Calculated properties

Calculations on B2S2Te (I41md) (-1.2% uniaxial strain along [110]) with PET-MAD-S 1.6 (machine-learned potential) yield an E_strained − E_unstrained of 0.956 meV/atom and a longitudinal stress in uniaxial tension (+) or compression (−) of -1.604 GPa. With PBE, we obtain for MgZnS2 (Cm) (-1.2% biaxial strain in the (001) plane) an E_strained − E_unstrained of 2.380 meV/atom and an avg. in-plane stress (+ = tension) of -1.409 GPa. Calculations on ZnMg5O6 (P4/mmm, No. 123) with r2SCAN yield a bulk modulus K of 171 GPa. With r2SCAN, we obtain for Rh2CuSe4 (Fd-3m, No. 227) ((001) biaxial strain, ε = -0.8%) a mean atomic volume of 19 Å³ per atom. Calculations on manganese titanate-II with PBEsol (remark: doubtful) yield an average electron effective mass of 2.35 m_e. Calculations on half-Heusler FeTaSb with MACE-MPA-0+D3(BJ) (machine-learned potential) yield a bulk modulus K of 248 GPa. Calculations on In3GaS6 (R3) with SCAN yield an average electron effective mass of 0.08 m_e. Calculations on ZrSnSe4 (P-3m1) (+2% biaxial strain in the (0001) plane, other dimensions held) with r2SCAN+D3(BJ) yield a theoretical band-gap energy of 0.7 eV.